Calculated properties

[LAK on r²SCAN geometries] reduced-density amorphous InGaZnO4 (ρ = 5.53 g cm⁻³), O atom (bonded to 2 In and 1 Ga; 3.78 Å from the defect) at an O vacancy holding one H (charge -1; as H on metal; the missing O was bonded to 4 In; nearest metals In at 1.9 Å, In at 2.0 Å, In at 2.5 Å, In at 2.7 Å and Ga at 3.6 Å) (remark: such values missed their lab check; a learned potential made the glass; metals trap two of the electrons, and in HSE06 such forms are almost never as stable as charge +1; includes a lasting rearrangement of the glass): C_Q(¹⁷O) = 4.62 MHz